DFT results

We ran LDA on Ca2TeS (P4/mmm) (remark: doubtful: it includes the strain energy of another functional's geometry) and found that its mixing energy relative to CaS and CaTe in the Fm-3m structure is 119.0 meV atom⁻¹.